DFT results

| formula | space group | case | theory | remark | result | experiment |
|---|---|---|---|---|---|---|
| MgPt5Pd2 | I4/mmm | (100) surface, 9.7 Å film | SevenNet-0 (machine-learned potential) | - | surface energy γ 1.56 J/m2 | - |
| monoclinic VMoAs4(010) | Cm | 4.9 Å thick film | PET-OMat-S (machine-learned potential) | - | surface energy γ 1.32 J/m2 | - |
| trigonal Li6NCl3(11-20) | P-3m1 | 3.6 Å thick film | PBEsol | - | theoretical minimum vertical band gap 1.166 eV | - |
| tetragonal ScRu2P2(100) | I4/mmm | 7.9 Å thick film | r²SCAN-L | - | density of states within about 0.2 eV of the Fermi energy 0.525 states/eV per atom | - |
| tetragonal NbSi4C5 | I-4m2 | N-for-C substitution (N(C)) (site 2 of 3), site fraction 1/25 | vdW-DF2 | - | density of states within about 0.4 eV of the Fermi energy 0.332 states/eV per atom | - |
| Cd4SnSe5 | I4/mmm | (100) surface, 8.1 Å film | HISS | - | theoretical minimum vertical band gap 2.040 eV | - |
| TiCr2 | Fd-3m | - | r2SCAN | - | lattice parameter a 6.823 Å | a = 6.926 Å (MgCu2 type) |
| tetragonal Pt2Pd3Cu(110) | P4/mmm | 7.8 Å thick film | PBEsol | - | workfunction 5.31 eV | - |
| BaSr4InAl5 | P-6m2 | Mg substituting for Al (3-fold site), 1 in 20 | r2SCAN | - | lattice parameter a 5.966 Å; unit cell dimension c 10.91 Å; doped-site bond distance d_avg, averaged over the 3 nearest neighbours 2.809 Å; ΔV_atom/V_atom 1.217 % | - |
| cubic K2TaSnO6 | Fm-3m | Sb-for-Sn substitution (Sb(Sn)), site fraction 1/4 | vdW-DF-cx | doubtful: it includes the strain energy of another functional's geometry | substitution energy -0.32 eV | - |
| orthorhombic ordered Hf0.5Zr0.5Au5Ag2 | Cmmm | - | SevenNet-l3i5 (machine-learned potential) | - | enthalpy of formation -0.26 eV/atom | - |
| tetragonal Hf2Ru | P4/mmm | - | vdW-DF3-opt1 | - | density of states within about 0.2 eV of the Fermi energy 0.724 states/eV per atom | - |
| orthorhombic K2TlCl3(001) | Immm | 6.7 Å thick film | r2SCAN | - | E_vac − E_VBM 5.06 eV | - |
| orthorhombic BaInAs | Pnma | - | PET-OMat-S (machine-learned potential) | without LO-TO splitting | highest phonon wavenumber at q = 0 (without LO–TO splitting) 177 cm⁻¹ | - |
| cubic MnAl | Pm-3m | Zr-for-Mn substitution (Zr(Mn)), site fraction 1/16 | r2SCAN | - | density of states within about 0.4 eV of the Fermi energy 0.505 states/eV per atom; spin polarization ratio near the Fermi energy -40.98 %; maximum site-projected spin moment 3.505 μB | - |
| Pb5GeSe6 | P-62m | - | r2SCAN | doubtful: the cell and its end members may not have kept one structure | enthalpy of mixing ΔH_mix from the P63/mmc end members PbSe and GeSe 15.32 meV/atom | - |